Computed values

Compound, Symmetry, System, experimental value, Method, Remark, Result
loellingite iron diarsenide, -, -, -, DFT (PBEsol), -, computed smallest direct gap 0.419 eV
cubic perovskite BZO, -, -, -, SevenNet-0 (machine-learned potential), -, lowest optical phonon at the zone centre (negative if imaginary) 83.09 cm⁻¹
hexagonal Ag3Ni2Sr, P6/mmm, -, -, DFT (PBE), doubtful, density of states within about 0.2 eV of the Fermi level 0.546 states/eV per atom
orthorhombic InCdAgSb2, Cmc21, "+2% biaxial strain parallel to (001), zero out-of-plane strain", -, PBE+SOC, -, computed band gap 0.00 eV
tetragonal GdVO4 (gadolinium orthovanadate), I41/amd, -1% isotropic strain within the (110) plane, -, PET-OMat-S (machine-learned potential), -, "energy relative to the unstrained cell 1.566 meV/atom; mean in-plane stress, positive in tension -1.753 GPa"
orthorhombic ordered Sn0.25Ge0.75O2, Immm, uniaxial strain ∥ [010]: -0.8%, -, DFT (PBEsol), -, volume 10.1 Å³ per atom
rhombohedral ordered Mg0.5Zn0.5O, R-3m, -1.5% isotropic strain within the (0001) plane, -, DFT (LDA), -, lowest optical phonon at the zone centre (negative if imaginary) 178.0 cm⁻¹
tetragonal ordered Ba0.5Sr0.5MoO3, P4/mmm, -, -, DFT (LDA), doubtful: it includes the strain energy of another functional's geometry, energy of formation -2.83 eV per atom
tetragonal Zn4P2S, P4/mmm, -, -, DFT (PBE), -, energy of formation 0.00 eV per atom
r-boron nitride, -, -, "bulk modulus = 33.4 GPa (rhombohedral, energy-dispersive XRD)", GFN1-xTB (tight binding), -, bulk modulus 126 GPa
orthorhombic TiNbSi4, F222, -, -, PET-OMat-S (machine-learned potential), -, shear modulus (Hill average) 116.5 GPa; Young's modulus (Hill average) 280.1 GPa
rock-salt RbBr, Fm-3m, +3% biaxial strain in the (110) plane, "unstrained RbBr (Fm-3m): electronic permittivity = 2.34 (square of refractive index), refractive index = 1.532 (at 2000 nm)", DFT (PBEsol), -, lowest optical phonon at the zone centre (negative if imaginary) 67.01 cm⁻¹; mean electronic relative permittivity 2.561; long-wavelength refractive index (mean over directions) 1.600
tetragonal Au7Fe, I4/mmm, uniaxial strain ∥ [110]: +1%, -, PET-OMat-S (machine-learned potential), -, "energy relative to the unstrained cell 0.106 meV/atom; uniaxial stress, positive in tension 0.218 GPa"
"beta-antimony(III,V) oxide", C2/c, uniaxial strain ∥ [100]: +3%, -, DFT (PBEsol), -, longest distance from Sb to its first shell of neighbours 2.224 Å; mean transverse strain -0.595 %
tetragonal Pb2NCl, P-4m2, -, -, PET-OMat-S (machine-learned potential), -, energy of formation -0.02 eV per atom
orthorhombic Zn2Hg2PbS5, Imm2, -, -, MACE-MPA-0 (machine-learned potential), -, volume 25.1 Å³ per atom